Computed values

We ran HSE06 (partly with r2SCAN force constants) + T-matrix on a substitutional vanadium atom in cubic carbon (C) [No. 227] (charge -1, 2 unpaired electrons) (remark: not checked against measurements; leaves out scattering by the defect's spin or reorientation; from a small supercell, whose images affect the defect strongly) and found that its resonance frequency for phonon scattering is 6.9 THz.
We ran HSE06 (partly with r2SCAN force constants) + T-matrix on Br on C's site in 4H-SiC [P63mc] (4H polytype, hexagonal (h) C site, charge +3) (remark: not checked against measurements; the defect's scattering is probably a little low; a weak resonance can come from the cell's size; from a small supercell, whose images affect the defect strongly) and found that its resonance frequency for phonon scattering is 5.0 THz.
We ran PBEsol (partly with r2SCAN force constants) + T-matrix on Re on Si's site in diamond cubic Si [Fd-3m] (charge -1) (remark: not checked against measurements; from a small supercell, whose images affect the defect strongly) and found that its resonance frequency for phonon scattering is 2.1 THz.
We ran r2SCAN + T-matrix on a Ni interstitial defect in cubic boron nitride (BN) [No. 216] (neutral) (remark: not checked against measurements; rough, as a distortion around the defect is nearly unstable) and found that its resonance frequency for phonon scattering is 2.9 THz.